Simulation summary

When a sheet of InGaSe2 is calculated with r²SCAN+rVV10 (remark: doubtful), the ionization energy is 6.38 eV.
When a sheet of PbBr2 (two layers, parallel, Br over Br) is calculated with optB88-vdW, the binding energy of the two layers is 0.141 J/m².
When Zn₂GeSe₂S₂ (No. 111) (superlattice with 2/2 periodicity) is calculated with PBE+D3+U (remark: doubtful), the mean electron mass is 0.40 m_e.
We ran PBE+D3(BJ) on a free-standing 2D crystal of InGaS₂ (bilayer, one layer rotated by 180°, S directly above Ga) (remark: doubtful) and found that its ionization energy is 5.70 eV.
We ran LDA on CoNiSi₄ (No. 123) (superlattice with 1/1 periodicity) and found that its volume is 12.5 Å³/atom.
We ran r2SCAN on YScAlInN4 (Cm) (1 + 1 superlattice) and found that its energy of formation is -1.25 eV/atom.
We ran PBE on PdIr (No. 164) (superlattice with 4/4 periodicity) and found that its density of states within about 0.4 eV of the Fermi level is 1.549 states/eV per atom.
We ran PBEsol on AlGaB₂P₄ (No. 156) (superlattice with 2/2 periodicity) and found that its energy of formation is -0.17 eV/atom.
When CuPt-ordered In₂AsSb is calculated with r2SCAN, the lattice constant a is 4.481 Å, the lattice constant c is 21.98 Å, the density is 5.558 g/cm³, the mean distance to the nearest neighbour is 2.697 Å and the mean distance from As to its 4 nearest neighbours is 2.694 Å.
We ran PBEsol on NiPt₂ (No. 225) and found that its energy of formation is 0.28 eV/atom.
When HfPdCdZn (No. 47) is calculated with PBEsol, the computed band gap is 0.00 eV.
We ran PBEsol on In₂Al₂PNSb₂ (No. 156) (superlattice with 2/2 periodicity) and found that its density is 4.864 g/cm³, its mean distance to the nearest neighbour is 2.327 Å, its lattice constant a is 4.090 Å, its lattice constant c is 26.96 Å, its mean distance from N to its nearest neighbour is 1.860 Å and its mean distance from P to its nearest neighbour is 2.364 Å.
We ran MACE-MPA-0+D3(BJ) (machine-learned potential) on In₂AlGaAsSb₃ (No. 25) (superlattice with 1/1 periodicity) and found that its energy of formation is -0.11 eV/atom.
When AgCuNiSn (No. 6) (superlattice with 2/2 periodicity) is calculated with PBE, the density of states within about 0.4 eV of the Fermi level is 0.441 states/eV per atom.
We ran r2SCAN on Li (Fm-3m) and found that its density of states within about 0.4 eV of the Fermi level is 0.441 states/eV per atom.
We ran PBE on SnPbGeSi (No. 115) (superlattice with 4/4 periodicity) (remark: doubtful: the k-mesh, or the interpolation on it, may be too coarse) and found that its density of states within about 0.4 eV of the Fermi level is 0.096 states/eV per atom.